Computed values

cubic LiTaIrAl (F-43m, no. 216), biaxially strained by +3% in the (001) plane
functional: r²SCAN
static dielectric constant: 33.3

ScCu3In2O6 (P-3m1)
functional: LDA
mean electron effective mass: 0.49 m_e

rhombohedral Cr2MoMn (R-3m, no. 166)
functional: MACE-MPA-0 (machine-learned potential)
elastic Debye temperature: 502.9 K

orthorhombic InGaAl2Sb4 (Pmm2, no. 25)
functional: MS1
computed band gap: 0.67 eV

MgTlO6Br (P312)
functional: WC
remark: doubtful: it includes the strain energy of another functional's geometry
formation energy: -0.52 eV/atom

cubic BaCd2 (Fd-3m, no. 227)
functional: SevenNet-0 (machine-learned potential)
remark: without LO-TO splitting
highest zone-center phonon frequency: 90 cm-1

monoclinic YAgPb2S4 (P2/m, no. 10)
functional: HSE
computed smallest direct gap: 1.942 eV

MgGa2Se4 (Cmcm)
functional: HSE
remark: doubtful: it includes the strain energy of another functional's geometry
formation energy: -0.66 eV/atom

monoclinic Cd4MgZnSe5Te (Cm, no. 8), biaxially strained by -2% in the (001) plane
functional: HSE
computed band gap: 1.61 eV

hexagonal Al5C3N (P63mc, no. 186), -1% [11-20] uniaxial strain
functional: r²SCAN
lattice constant a: 3.289 Å
lattice constant c: 21.71 Å
density: 3.041 g/cm³
mean distance to the nearest neighbour: 1.919 Å
shortest distance from C to its first shell of neighbours: 1.887 Å
longest distance from C to its first shell of neighbours: 2.193 Å
lab value: unstrained Al5C3N (P63mc): density 3.039 g/cm³ (X-ray density, X-ray diffraction); unstrained Al5C3N (hexagonal, P63mc): a = 3.287, c = 21.59 Å

orthorhombic Ti5Pt3 (Cmmm, no. 65)
functional: HSE
computed band gap: 0.00 eV

orthorhombic Hf5Au (Cmmm, no. 65)
functional: HSE
density of states within about 0.2 eV of the Fermi level: 0.778 states/eV per atom

trigonal MgZn2O3 (P-3m1, no. 164)
functional: r²SCAN
volume: 9.6 Å³/atom

tetragonal ordered Ga0.5Al0.5P (I-42d, no. 122)
functional: BLYP
highest zone-centre vibration of the computed cell: 414.4 cm⁻¹

rhombohedral In3SnGe2Sb3 (R3, no. 146)
functional: HSE
bulk modulus: 36 GPa

rhombohedral ordered MgS0.25Te0.75 (R3m, no. 160)
functional: evGW0@r2SCAN
computed smallest direct gap: 3.446 eV